Task: estimate the r²SCAN, for the best-conducting or the mean polarisation result for LiMg₂In₂ (space group #71).
Answer: lowest plasmon energy ħω_p (highest-conductivity or averaged polarization) 11.48 eV